compound & case & method & remark & result \\
\hline
gaseous Hf(NMe2)2(OEt) & name: bis(dimethylamido)(ethoxo)hafnium & G0W0@ωB97X-D3(BJ)//ωB97X-D3(BJ) & not checked against measurements & electron binding energy of occupied level 13, numbered downward from the highest with degenerate levels taken together 15.3 eV; electron binding energy of occupied level 14, numbered downward from the highest with degenerate levels taken together 15.3 eV; electron binding energy of occupied level 15, numbered downward from the highest with degenerate levels taken together 15.6 eV; electron binding energy of occupied level 16, numbered downward from the highest with degenerate levels taken together 15.9 eV; electron binding energy of occupied level 17, numbered downward from the highest with degenerate levels taken together 16.0 eV; electron binding energy of occupied level 18, numbered downward from the highest with degenerate levels taken together 19.7 eV \\
gaseous W(NtBu) & name: (tert-butylimido)tungsten & G0W0@ωB97X-D3(BJ)//ωB97X-D3(BJ) & not checked against measurements & electron binding energy of occupied level 13, numbered downward from the highest with degenerate levels taken together 23.1 eV; electron binding energy of occupied level 14, numbered downward from the highest with degenerate levels taken together 27.0 eV \\